Ta3SnC4 (Pm) by PET-OMat-S (machine-learned potential) → volume per atom 13.8 Å³/atom
rocksaline MgMoN₂ by HSE → calculated energy gap 1.28 eV
Si₃GeC₄ (Amm2), under 12 GPa pressure by HSE → calculated minimum direct energy gap 3.560 eV
CrCo (Pnma) by RPA@r2SCAN → total energy with respect to the P4/mmm structure 28.86 meV atom⁻¹
AlGaO₃ (C2/c) by r²SCAN → conduction-band effective mass 0.35 m₀
Nb₅W₄ (I4/mmm) by PBEsol+DMFT → calculated energy gap 0.00 eV
K₅AuAs₂ (R-3m) by r²SCAN → stiffness matrix element C33 53.71 GPa, stiffness matrix element C44 3.88 GPa, Hill-averaged Poisson ratio 0.326, longitudinal wave velocity of the polycrystalline aggregate 3.016 km/s, transverse sound velocity v_t of the polycrystalline aggregate 1.532 km/s, Debye temperature derived from elastic moduli 161.3 K
Ru₂B₃ (P6₃/mmc) by DFT-LDA → electronic density of states near the Fermi level (within about 0.2 eV) 0.206 states/eV per atom
Sr₂RuS₄ (I4/mmm) by HSE12 → calculated energy gap 0.00 eV
Ba₆IrO (P-31m) by HSE → stiffness matrix element C33 46.73 GPa, stiffness matrix element C44 2.63 GPa, Hill-averaged Poisson ratio 0.348, longitudinal wave velocity of the polycrystalline aggregate 2.035 km/s, transverse sound velocity v_t of the polycrystalline aggregate 0.982 km/s, Debye temperature derived from elastic moduli 90.11 K
BaCaAl₄Se₄Te₄ (C222) by r²SCAN → a-axis lattice constant 6.514 angstrom, unit-cell parameter b 11.66 angstrom, c lattice constant 11.46 angstrom, ρ 4.241 g/cc, nearest-neighbor distance averaged over all atoms 2.601 angstrom
SiCl3At (Pmn21) by r2SCAN+D3(BJ) → formation energy per atom -1.21 eV atom⁻¹